RPBE//rev-vdW-DF2 gives the bond scission of adsorbed HCHO that gives CH2* and O* on ruthenium (10-11) a forward activation barrier from the adsorbed reactant of 0.68 eV and a saddle-point energy with respect to the gaseous reactant of -0.36 eV.

optB88-vdW//rev-vdW-DF2 predicts that NCCN(a) → 2 CN(a) over Mo(321) (remark: the same calculation in rev-vdW-DF2 missed its lab check) has a forward activation barrier from the adsorbed reactant of 0.04 eV.